Computed values

MgO2 in Pa-3, Cs on Mg's site | the study of a defect (r2SCAN, along one configuration coordinate) | full width at half-maximum (FWHM) of the defect-related PL band at 300 K: 0.86 eV | Huang-Rhys factor of the defect: 13.2
ordered Ge₀.₅Si₀.₅O₂ in I4̄ | HSE | formation energy: -2.30 eV per atom
LaAu₂ in Imma, (121) face | GGA-PBEsol | vacuum work function: 3.38 eV
CoMoC2O4N2H8 in P21/c | r²SCAN | bulk modulus B: 15 GPa
Zr₂Ni₃Si₄ in Cmce, Heᵢ center | r²SCAN | binding energy Eb of one inserted He atom: -3.69 eV | ΔV on adding one He atom: 8.0 Å^3 | change in the cell's net magnetic moment due to a single helium interstitial: 0.00 Bohr magnetons
Sr₂Ti₃O₈ in C2/m, Cu(Sr) center | the study of a defect (r2SCAN, against HSE06's band edges) | E_form (mid-gap Fermi level, growth conditions favoring the defect): 0.71 eV
ordered Ba₁.₈₇₅Ca₀.₁₂₅Ti₃O₈ in Cm | HSE | theoretical energy gap: 4.33 eV
Bi2Te2O7 in C2/m | r²SCAN | theoretical energy gap: 2.95 eV